Computed values

Crystal & Symmetry & Method & Enthalpy of formation [eV/atom] \\
\hline
Al6 As1 N5 & P3m1 & PET-MAD-S 1.6 (machine-learned potential) & -1.26 \\